Calculated properties

[r²SCAN+rVV10] MgAl2C2(10-11) covered by RbAlF4(100): ideal work of separation = 0.664 J/m², closest atomic contact across the interface = 1.83 Å, interface dipole = -0.896 eV
[HSE06 + spin-orbit coupling] MgSe0.5625S0.4375/MgS0.5Se0.375Te0.125 heterojunction, strained to MgS (001): ΔEc (MgS0.5Se0.375Te0.125 relative to MgSe0.5625S0.4375) = 0.0132 eV, ΔEv (MgSe0.5625S0.4375 relative to MgS0.5Se0.375Te0.125) = -0.880 eV, calculated energy gap of MgSe0.5625S0.4375 = 3.72 eV, calculated energy gap of MgS0.5Se0.375Te0.125 = 2.85 eV
[r²SCAN+rVV10 with HSE06 band edges] NaBiO3(0001)/CaMg2As2(0001) heterojunction: ΔEv (NaBiO3 relative to CaMg2As2) = -2.77 eV, ΔEc (NaBiO3 relative to CaMg2As2) = -1.98 eV
[r²SCAN+rVV10 with HSE06 band edges] HfSe3/SiH bilayer: ΔEc (HfSe3 relative to SiH) = -2.01 eV
[r²SCAN+rVV10 with HSE06 band edges] MgF2(110)/KNO3(11-20) heterojunction: ΔEv (MgF2 relative to KNO3) = -1.92 eV, ΔEc (MgF2 relative to KNO3) = 2.66 eV
[r²SCAN+rVV10] triclinic HfZrO4(001) [baddeleyite (001)] covered by Ir2Si(010): closest atomic contact across the interface = 1.74 Å, interface dipole = 0.788 eV
[r²SCAN+rVV10] Li2O(111) covered by cubic SrZrO3(110): ideal work of separation = 0.845 J/m², closest atomic contact across the interface = 1.82 Å, interface dipole = 1.42 eV
[r²SCAN+rVV10 with HSE06 band edges] W0.75Mo0.25Se2/ZrS2 bilayer (remark: this method failed a lab check: barrier for holes): ΔEv (ZrS2 relative to W0.75Mo0.25Se2) = -1.58 eV
[r²SCAN+rVV10 with HSE06 band edges] BiTi8O7(010) deposited on BaAgP(11-20), fit 2 (remark: this method failed a lab check: a barrier's change between two metals on one substrate): barrier height ΦBn = 0.233 eV, barrier height ΦBp = 0.502 eV
[r²SCAN+rVV10] TeO3(11-20) covered by Pb(100), fit 2 (remark: this method failed a lab check: work of separation): ideal work of separation = 2.51 J/m²
[r²SCAN with HSE06 band edges] film of Au3Ga on a-HfO2 (remark: a learned potential made the glass; doubtful): barrier height ΦBp = 3.69 eV
[a dielectric-dependent hybrid + spin-orbit coupling] SrHf0.75Zr0.25O3/SrTi0.75Hf0.25O3 heterojunction, strained to PbHf0.25Ti0.75O3 (001): ΔEv (SrHf0.75Zr0.25O3 relative to SrTi0.75Hf0.25O3) = -0.472 eV, calculated energy gap of SrHf0.75Zr0.25O3 = 6.16 eV, calculated energy gap of SrTi0.75Hf0.25O3 = 3.70 eV
[r²SCAN+rVV10] Ca2Ga2O5(110) covered by NiSi(001) (remark: this method failed a lab check: work of separation): ideal work of separation = 1.76 J/m²
[r²SCAN+rVV10 with HSE06 band edges] Cu3NbS4(100)/NaCl(100) heterojunction: ΔEv (Cu3NbS4 relative to NaCl) = 2.45 eV, ΔEc (Cu3NbS4 relative to NaCl) = -1.65 eV
[HSE06 + spin-orbit coupling] AlSb/InAs heterojunction, strained to InAs (001): ΔEc (InAs relative to AlSb) = -1.35 eV, ΔEv (AlSb relative to InAs) = 0.231 eV, calculated energy gap of AlSb = 1.42 eV, calculated energy gap of InAs = 0.300 eV [experiment: the interface of AlSb with InAs: conduction band offset = 1.35 eV (AlSb's edge is the higher, InAs Gamma minimum to AlSb X minima); the interface of InAs with AlSb: valence band offset = 0.11 eV (AlSb's edge is the higher, 300 K)]
[r²SCAN+rVV10 with HSE06 band edges] Cu3Sn(001) deposited on CuInS2(101) (remark: this method failed a lab check: a barrier's change between two metals on one substrate): barrier height ΦBn = 0.375 eV, barrier height ΦBp = 0.813 eV
[r²SCAN+rVV10 with HSE06 band edges] ZnCr2O4(100)/AlAs(100) heterojunction, fit 2: ΔEv (ZnCr2O4 relative to AlAs) = -1.24 eV, ΔEc (ZnCr2O4 relative to AlAs) = 1.03 eV
[r²SCAN+rVV10] Cu3NbS4(100) covered by AlP(100), fit 2: closest atomic contact across the interface = 2.22 Å
[r²SCAN+rVV10] P63/mmc Ti2GaN(0001) on Fd-3m La2Zr2O7(110) (remark: this method failed a lab check: work of separation): ideal work of separation = 1.51 J/m²
[r²SCAN+rVV10 with HSE06 band edges] InSiTe3(0001)/ZrGeO4(112) heterojunction: ΔEv (InSiTe3 relative to ZrGeO4) = 3.24 eV, ΔEc (InSiTe3 relative to ZrGeO4) = -1.71 eV
[r²SCAN+rVV10 with HSE06 band edges] CaZrO3(010)/Ca3WO6(001) heterojunction: ΔEv (CaZrO3 relative to Ca3WO6) = 0.133 eV, ΔEc (CaZrO3 relative to Ca3WO6) = 1.15 eV
[r²SCAN+rVV10 with HSE06 band edges] Fm-3m Ag(110) on Pnma LaGaO3(100) (remark: this method failed a lab check: a barrier's change between two metals on one substrate): barrier height ΦBn = 1.87 eV, barrier height ΦBp = 3.64 eV
[r²SCAN with HSE06 band edges] Zr3Ru on amorphous Al2O3 (remark: a learned potential made the glass; doubtful): barrier height ΦBp = 4.77 eV
[r²SCAN+rVV10 with HSE06 band edges] Hf2S(0001) deposited on tetragonal GeO2(100) (remark: this method failed a lab check: a barrier's change between two metals on one substrate): barrier height ΦBn = -0.185 eV, barrier height ΦBp = 3.93 eV